Calculated properties

HfS2 (P-3m1) with Re on 11.1% of the Hf sites (1.7×10²¹ cm⁻³) (bulk layered crystal, periodic array of neutral dopants, at the undoped r2SCAN+rVV10 lattice, no spin-orbit coupling) was studied in TASK on r2SCAN+rVV10 geometries (remark: not checked against measurements), where its net magnetisation per impurity atom equals 3 μB, its magnetic moment of the rhenium atom equals 2.42 μB and its magnetic moment μNN on the neighbors of Re equals 0.09 μB.
A C atom (in C2H5; bonded to 3 H and C, and to Co of the surface) of the adsorbed product of the step ZnEt* → Zn* + Et* (earlier: ZnEt2 dissociates at its bond to Et) on clean Co(0001) (surface coverage 1.19 nm⁻²) was studied in PBEsol ΔSCF on r2SCAN+rVV10 geometries (remark: not checked against measurements; the product may have lower forms), where its ΔBE (C 1s, adsorbate-free surface WF added) vs. C bonded to 3 H and C in DEZn gas equals -0.55 eV.
the attack of aqueous F⁻, accompanied by NH4⁺, on SiO2 (modeled by the Si(OSiH3)3-OSiH3 cluster) with rupture of the Si–O bond (3 extra explicit H2O, [preassociated etchant] = 1 M, associative mechanism) was studied in B3LYP-D4/C-PCM (remark: this method missed its lab check), where its Gibbs free energy at 25 °C of the upper point relative to the lower point (points taken from the ωB97M-V barrier) equals 91.4 kJ mol⁻¹.
Within DFT-r2SCAN, a Zn atom (bonded to 3 O and 1 H; to 4 O without the defect; 1.76 Å from the defect) at an O vacancy holding two H (charge 0; as two H on metals; the missing O was bonded to 1 Ga and 3 Zn; nearest metals Zn at 2.0 Å, Ga at 2.2 Å, Zn at 2.3 Å, Zn at 2.3 Å and Ga at 3.3 Å) in a-Ga-Zn-O (cation ratio Ga:Zn = 1:2) (remark: such values missed their lab check; a learned potential made the glass; the sign means little, as η is near 1) is found to have a C_Q (e²qQ/h) of ⁶⁷Zn of -30.8 MHz and a quadrupolar asymmetry parameter ηQ of 0.90.
Within transition-state theory on HSE06-D3(BJ)//r2SCAN+rVV10 with a CCSD(T) cluster correction, the reaction N-SiH2(NEt2)* + NH2 → N-SiH2(NEtCHMe)* + NH3 (hydrogen abstraction by a radical; following N-H* + SiH2(NEt2)2 → N-SiH2(NEt2)* + HNEt2; the grafted Si is bonded to one NH of the surface) on β-Si3N4(0001) with 6.0 NH2 and 6.0 NH per nm² (1.50 nm² cell) (remark: not checked against measurements) is found to have a common logarithm of the reaction rate in s⁻¹ per open site under 1 Torr of reactant gas at 100 °C of 0.6, a common logarithm of the reaction rate in s⁻¹ per open site under 1 Torr of reactant gas at 200 °C of 1.3, a common logarithm of the reaction rate in s⁻¹ per open site under 1 Torr of reactant gas at 300 °C of 1.8 and a common logarithm of the reaction rate in s⁻¹ per open site under 1 Torr of reactant gas at 400 °C of 2.1.
Within DFT-PBEsol, the 8-formula-unit perovskite SrZrO3 cell containing 1 Mg in place of Zr and 1 vacant O site (lowest-energy configuration found, zero stress, space group P1, pseudocubic axes with a ≤ b ≤ c) (remark: the same calculation in r2SCAN+rVV10 missed its lab check; the cell is polar, so this may be a frozen ferroelectric's response) is found to have a soft phonon frequency for polarization along a of 205 cm⁻¹, a soft-mode frequency along the b axis of 195 cm⁻¹, a soft phonon frequency for polarization along c of 215 cm⁻¹, a proportion of the ionic dielectric response along a arising from the soft phonon of 0.08, a Δε_soft/ε_ion along b of 0.13 and a relative weight of the soft mode in the phonon part of the permittivity (E ∥ c) of 0.16.
Within r2SCAN+rVV10, wurtzite ZnO(0001) sandwiched between short-circuited N-terminated WN(0001) electrodes (8 cation planes thick, NiAs-type WN strained to fit the film, abrupt single-domain model, at the interface that the polarization points toward) (remark: not checked against measurements; an electrode reconstructed) is found to have an areal density of Zn(film)–N(electrode) contacts of 11.1 per nm², a minimum Zn(film)–N(electrode) interatomic distance d_min of 2.06 Å, a mean interfacial bond length between film Zn and electrode N of 2.07 Å, an areal density of Zn(film)–W(electrode) contacts of 11.1 per nm², a minimum Zn(film)–W(electrode) interatomic distance d_min of 3.26 Å and a mean interfacial bond length between film Zn and electrode W of 3.30 Å.
An O atom (bonded to 1 In and 2 Ga; 2.68 Å from the defect) at interstitial H (charge +1; as a hydroxyl; nearest metals Ga at 2.4 Å, Zn at 2.5 Å, Ga at 2.8 Å, Zn at 2.9 Å and Ga at 3.1 Å) in amorphous indium gallium zinc oxide with an atomic ratio of In:Ga:Zn = 3:2:1 was studied in HSE06 on r2SCAN geometries (remark: such values missed their lab check; a learned potential made the glass; the sign means little, as η is near 1), where its NQCC C_Q for ¹⁷O equals 4.79 MHz.